gas-phase conversion of Ga(C2H5)3 to Ga(C2H5)2Br via protonolysis by HBr with release of C2H6; ωB97X-D3(BJ); length of the reacting Ga–C bond in the first reactant 1.98 Å; Ga-C Mayer BO (reacting bond, reactant 1) 1.01; atomic charge of Ga in the first reactant from Hirshfeld population analysis 0.50 e; reacting H-Br bond distance in reactant 2 1.42 Å; Mayer bond order in reactant 2 of the H–Br bond involved in the reaction 0.99